DFT results

Q: What does r²SCAN give for Mo3N2 [#167]?
A: The average partial charge on molybdenum by Bader partitioning is 1.01 e and the average partial charge on nitrogen by Bader partitioning is -1.51 e.

Q: What does r²SCAN give for Rh2YZn [#225]?
A: The average partial charge on yttrium by Bader partitioning is 1.62 e, the average partial charge on rhodium by Bader partitioning is -0.92 e and the average partial charge on zinc by Bader partitioning is 0.21 e.

Task: estimate the r²SCAN result for HfO6RaSrZr [#11].
Answer: average partial charge on radium by Bader partitioning 1.59 e, average partial charge on strontium by Bader partitioning 1.64 e, average partial charge on hafnium by Bader partitioning 2.68 e, average partial charge on zirconium by Bader partitioning 2.65 e and average partial charge on oxygen by Bader partitioning -1.43 e

Task: estimate the r2SCAN+rVV10 result for GeInSr2Te5 [#36].
Answer: average partial charge on strontium by Bader partitioning 1.49 e, average partial charge on indium by Bader partitioning 0.78 e, average partial charge on germanium by Bader partitioning 0.45 e and average partial charge on tellurium by Bader partitioning -0.84 e

Q: What does r2SCAN+U give for CoMgMn3O8 [#166]?
A: The average partial charge on cobalt by Bader partitioning is 1.45 e, the average partial charge on manganese by Bader partitioning is 1.97 e and the average partial charge on oxygen by Bader partitioning is -1.14 e.

Task: estimate the r2SCAN+U result for sodium ferrate(VI) (Na2FeO4) [#63].
Answer: average partial charge on sodium by Bader partitioning 0.90 e, average partial charge on iron by Bader partitioning 1.88 e and average partial charge on oxygen by Bader partitioning -0.92 e

Q: What does r²SCAN give for B2Dy3Ni13 [#191]?
A: The average partial charge on dysprosium by Bader partitioning is 1.60 e, the average partial charge on nickel by Bader partitioning is -0.32 e and the average partial charge on boron by Bader partitioning is -0.33 e.

Task: estimate the r²SCAN result for GdO7SbScY [#74].
Answer: average partial charge on gadolinium by Bader partitioning 2.20 e, average partial charge on yttrium by Bader partitioning 2.27 e, average partial charge on scandium by Bader partitioning 2.13 e, average partial charge on antimony by Bader partitioning 3.09 e and average partial charge on oxygen by Bader partitioning -1.38 e

Task: estimate the r2SCAN+U result for AgCeO12P4 [#14].
Answer: average partial charge on silver by Bader partitioning 0.76 e, average partial charge on cerium by Bader partitioning 2.37 e, average partial charge on phosphorus by Bader partitioning 3.88 e and average partial charge on oxygen by Bader partitioning -1.55 e

Task: estimate the r²SCAN result for TiRh6Al5 [Cmmm].
Answer: average partial charge on titanium by Bader partitioning 1.54 e, average partial charge on rhodium by Bader partitioning -1.94 e and average partial charge on aluminum by Bader partitioning 2.03 e

Q: What does r²SCAN give for Au6Pd3Ti2 [#12]?
A: The average partial charge on titanium by Bader partitioning is 1.62 e, the average partial charge on palladium by Bader partitioning is -0.21 e and the average partial charge on gold by Bader partitioning is -0.44 e.

Q: What does r2SCAN+U give for Na2Cu2Si4O11·2H2O [#2]?
A: The average partial charge on sodium by Bader partitioning is 0.89 e, the average partial charge on copper by Bader partitioning is 1.28 e, the average partial charge on hydrogen by Bader partitioning is 0.61 e, the average partial charge on silicon by Bader partitioning is 3.33 e and the average partial charge on oxygen by Bader partitioning is -1.55 e.

Q: What does r²SCAN give for Au3Cu3Mn [#176]?
A: The average partial charge on manganese by Bader partitioning is 0.89 e, the average partial charge on copper by Bader partitioning is 0.11 e and the average partial charge on gold by Bader partitioning is -0.41 e.

Q: What does r2SCAN+U+rVV10 give for Ag2Br6Cr [#2]?
A: The average partial charge on silver by Bader partitioning is 0.60 e, the average partial charge on chromium by Bader partitioning is 1.49 e and the average partial charge on bromine by Bader partitioning is -0.45 e.

Q: What does r2SCAN+rVV10 give for F3O2Tc [#2]?
A: The average partial charge on technetium by Bader partitioning is 2.86 e, the average partial charge on oxygen by Bader partitioning is -0.54 e and the average partial charge on fluorine by Bader partitioning is -0.59 e.

Q: What does r2SCAN+rVV10 give for C20H11Cl2F3N4 [P-1]?
A: The average partial charge on carbon by Bader partitioning is 0.28 e, the average partial charge on hydrogen by Bader partitioning is 0.08 e, the average partial charge on nitrogen by Bader partitioning is -1.02 e, the average partial charge on chlorine by Bader partitioning is -0.20 e and the average partial charge on fluorine by Bader partitioning is -0.68 e.